Simulation summary

Compound, Space group, Method, ΔHf [eV atom⁻¹]
Ca3Zn3Cd, Imm2, WC, -0.20
USn, Pm-3m, DFT-r2SCAN, -0.19